PET-OMat-S (machine-learned potential) gives the Sc-Ni-Pd-Zn compound Sc6Ni2PdZn3 [Cmmm] a ΔHf of -0.51 eV/atom.
DFT (PBEsol) gives Cs5CuSbAs [R3m] a bulk modulus of 16 GPa.
DFT (r2SCAN) predicts that silver lead oxide (Ag2PbO2) [C2/c] ((010) biaxial strain, ε = -2.4%) (remark: without LO-TO splitting) has a highest phonon wavenumber at q = 0 (without LO–TO splitting) of 509 cm-1.
DFT (PBEsol) predicts that Al3PSb2 [P3m1] (with the lattice vectors of Ga3PSb2) (remark: without LO-TO splitting) has a highest phonon wavenumber at q = 0 (without LO–TO splitting) of 422 cm-1.
DFT (PBEsol) predicts that rhenium silicide (Re3Si4) [I4/mmm] has a ΔHf of -0.35 eV/atom.
HSE06+D3 gives BeS [R-3m] an atomic volume of 15.6 Å³ per atom.
PBEsol+DMFT gives Mo2Co3Ag [P-6m2] a maximum dynamically screened moment of a d shell in the paramagnetic state of 0.486 μ_B, a largest instantaneous d-shell moment m_inst of 1.771 μ_B and a quasiparticle mass renormalisation of 1.750.
DFT (PBEsol) predicts that the Ti-Zr-Cu compound Ti4ZrCu [P4/mmm] has a bulk modulus of 118 GPa.